Calculated properties

[r²SCAN+rVV10] InSmBa3S6 (space group R-3c): rms displacement at 298 K (Ba, c) = 0.099 Å, rms displacement at 298 K (Ba, perpendicular to c) = 0.098 Å, rms displacement at 298 K (Sm, c) = 0.078 Å, rms displacement at 298 K (Sm, perpendicular to c) = 0.091 Å, rms displacement at 298 K (In, c) = 0.079 Å, rms displacement at 298 K (In, perpendicular to c) = 0.092 Å
[DFT-r2SCAN] ZrCu2Sr2S5 (space group C2/m): rms displacement at 298 K (Sr, a) = 0.107 Å, rms displacement at 298 K (Sr, b) = 0.087 Å, rms displacement at 298 K (Sr, c) = 0.148 Å, rms displacement at 298 K (Cu, a) = 0.107 Å, rms displacement at 298 K (Cu, b) = 0.118 Å, rms displacement at 298 K (Cu, c) = 0.102 Å
[r²SCAN+U] Sr2CoRuO6 (space group C2/m): rms displacement at 298 K (Sr, a) = 0.083 Å, rms displacement at 298 K (Sr, b) = 0.086 Å, rms displacement at 298 K (Sr, c) = 0.081 Å, rms displacement at 298 K (Co, a) = 0.065 Å, rms displacement at 298 K (Co, b) = 0.069 Å, rms displacement at 298 K (Co, c) = 0.060 Å
[DFT-r2SCAN] IrAuS2 (space group R-3m): rms displacement at 298 K (Au, c) = 0.068 Å, rms displacement at 298 K (Au, perpendicular to c) = 0.132 Å, rms displacement at 298 K (Ir, c) = 0.063 Å, rms displacement at 298 K (Ir, perpendicular to c) = 0.059 Å, rms displacement at 298 K (S, c) = 0.066 Å, rms displacement at 298 K (S, perpendicular to c) = 0.072 Å
[r²SCAN+U] MgFeC2O6 (space group P-1): rms displacement at 298 K (C, a) = 0.071 Å, rms displacement at 298 K (C, b) = 0.071 Å, rms displacement at 298 K (C, c) = 0.076 Å, rms displacement at 298 K (O, a) = 0.079 Å, rms displacement at 298 K (O, b) = 0.079 Å, rms displacement at 298 K (O, c) = 0.093 Å
[DFT-r2SCAN] AlCa3Na3P4 (space group P63mc): rms displacement at 298 K (Na, c) = 0.163 Å, rms displacement at 298 K (Na, perpendicular to c) = 0.139 Å, rms displacement at 298 K (Ca, c) = 0.099 Å, rms displacement at 298 K (Ca, perpendicular to c) = 0.112 Å, rms displacement at 298 K (Al, c) = 0.092 Å, rms displacement at 298 K (Al, perpendicular to c) = 0.086 Å
[r²SCAN+rVV10] Ac2GeCl2 (space group P-3m1): rms displacement at 298 K (Ac, c) = 0.093 Å, rms displacement at 298 K (Ac, perpendicular to c) = 0.088 Å, rms displacement at 298 K (Ge, c) = 0.093 Å, rms displacement at 298 K (Ge, perpendicular to c) = 0.087 Å, rms displacement at 298 K (Cl, c) = 0.113 Å, rms displacement at 298 K (Cl, perpendicular to c) = 0.111 Å
[DFT-r2SCAN] ordered Hf0.5Zr0.5SiO4 (space group I-4m2): rms displacement at 298 K (O, c) = 0.063 Å, rms displacement at 298 K (O, perpendicular to c) = 0.076 Å
[DFT-r2SCAN] Cu3SrO4 (space group Cmmm): rms displacement at 298 K (O, a) = 0.074 Å, rms displacement at 298 K (O, b) = 0.073 Å, rms displacement at 298 K (O, c) = 0.139 Å
[DFT-r2SCAN] Ba2LaF6 (space group Immm): rms displacement at 298 K (Ba, a) = 0.098 Å, rms displacement at 298 K (Ba, b) = 0.086 Å, rms displacement at 298 K (Ba, c) = 0.090 Å, rms displacement at 298 K (La, a) = 0.071 Å, rms displacement at 298 K (La, b) = 0.110 Å, rms displacement at 298 K (La, c) = 0.082 Å
[DFT-r2SCAN] monazite-type strontium chromate: rms displacement at 298 K (Sr, a) = 0.101 Å, rms displacement at 298 K (Sr, b) = 0.095 Å, rms displacement at 298 K (Sr, c) = 0.095 Å, rms displacement at 298 K (Cr, a) = 0.085 Å, rms displacement at 298 K (Cr, b) = 0.086 Å, rms displacement at 298 K (Cr, c) = 0.086 Å
[r²SCAN+rVV10] V2Pd3S8 (space group P-3m1): rms displacement at 298 K (Pd, c) = 0.139 Å, rms displacement at 298 K (Pd, perpendicular to c) = 0.115 Å, rms displacement at 298 K (V, c) = 0.123 Å, rms displacement at 298 K (V, perpendicular to c) = 0.121 Å, rms displacement at 298 K (S, c) = 0.142 Å, rms displacement at 298 K (S, perpendicular to c) = 0.135 Å
[DFT-r2SCAN] ZnCu2CaBa2O6 (space group P4/mmm): rms displacement at 298 K (Zn, c) = 0.097 Å, rms displacement at 298 K (Zn, perpendicular to c) = 0.120 Å, rms displacement at 298 K (O, c) = 0.107 Å, rms displacement at 298 K (O, perpendicular to c) = 0.101 Å
[DFT-r2SCAN] Cu2Na2TeO6 (space group C2/m): rms displacement at 298 K (Na, a) = 0.104 Å, rms displacement at 298 K (Na, b) = 0.117 Å, rms displacement at 298 K (Na, c) = 0.094 Å, rms displacement at 298 K (Cu, a) = 0.092 Å, rms displacement at 298 K (Cu, b) = 0.061 Å, rms displacement at 298 K (Cu, c) = 0.107 Å
[DFT-r2SCAN] Zn3InAlO6 (space group R3m): rms displacement at 298 K (Zn, c) = 0.077 Å, rms displacement at 298 K (Zn, perpendicular to c) = 0.081 Å, rms displacement at 298 K (In, c) = 0.080 Å, rms displacement at 298 K (In, perpendicular to c) = 0.061 Å, rms displacement at 298 K (Al, c) = 0.067 Å, rms displacement at 298 K (Al, perpendicular to c) = 0.064 Å
[r²SCAN+U] MnB2S4O16 (space group P21/c): rms displacement at 298 K (Mn, a) = 0.113 Å, rms displacement at 298 K (Mn, b) = 0.106 Å, rms displacement at 298 K (Mn, c) = 0.100 Å, rms displacement at 298 K (B, a) = 0.108 Å, rms displacement at 298 K (B, b) = 0.098 Å, rms displacement at 298 K (B, c) = 0.120 Å
[DFT-r2SCAN] ScAgSrS3 (space group P21/m): rms displacement at 298 K (Sc, a) = 0.094 Å, rms displacement at 298 K (Sc, b) = 0.089 Å, rms displacement at 298 K (Sc, c) = 0.094 Å, rms displacement at 298 K (S, a) = 0.110 Å, rms displacement at 298 K (S, b) = 0.093 Å, rms displacement at 298 K (S, c) = 0.096 Å
[r²SCAN+rVV10] PdHg2Tl2Cl8 (space group C2/m): rms displacement at 298 K (Pd, a) = 0.128 Å, rms displacement at 298 K (Pd, b) = 0.119 Å, rms displacement at 298 K (Pd, c) = 0.130 Å, rms displacement at 298 K (Cl, a) = 0.149 Å, rms displacement at 298 K (Cl, b) = 0.187 Å, rms displacement at 298 K (Cl, c) = 0.169 Å
[DFT-r2SCAN] RbP4N7 (space group Pnma): rms displacement at 298 K (N, a) = 0.076 Å, rms displacement at 298 K (N, b) = 0.071 Å, rms displacement at 298 K (N, c) = 0.072 Å
[DFT-r2SCAN] Rb3CO3F (space group R-3c): rms displacement at 298 K (F, c) = 0.147 Å, rms displacement at 298 K (F, perpendicular to c) = 0.130 Å
[DFT-r2SCAN] Li2CsBS3 (space group Pnma): rms displacement at 298 K (B, a) = 0.130 Å, rms displacement at 298 K (B, b) = 0.128 Å, rms displacement at 298 K (B, c) = 0.117 Å, rms displacement at 298 K (S, a) = 0.165 Å, rms displacement at 298 K (S, b) = 0.128 Å, rms displacement at 298 K (S, c) = 0.152 Å
[r²SCAN+U] C8H8N2Na2O14U (space group P-1): rms displacement at 298 K (N, a) = 0.118 Å, rms displacement at 298 K (N, b) = 0.117 Å, rms displacement at 298 K (N, c) = 0.112 Å, rms displacement at 298 K (H, a) = 0.226 Å, rms displacement at 298 K (H, b) = 0.216 Å, rms displacement at 298 K (H, c) = 0.201 Å
[r²SCAN+rVV10] C4H14F2N2O10P2U2 (space group P-1): rms displacement at 298 K (F, a) = 0.186 Å, rms displacement at 298 K (F, b) = 0.109 Å, rms displacement at 298 K (F, c) = 0.157 Å
[r²SCAN+rVV10] PbVO3Cl (space group Pnma): rms displacement at 298 K (Pb, a) = 0.112 Å, rms displacement at 298 K (Pb, b) = 0.135 Å, rms displacement at 298 K (Pb, c) = 0.128 Å, rms displacement at 298 K (V, a) = 0.097 Å, rms displacement at 298 K (V, b) = 0.074 Å, rms displacement at 298 K (V, c) = 0.090 Å